- Ca_i in a-SiCN:H ([H] = 39 at.%), charge 0, mean over cells' lowest sites: r²SCAN (remark: this method missed its lab check; the glass is a bond-switching model) distance from Ca to its nearest atom 2.25 Å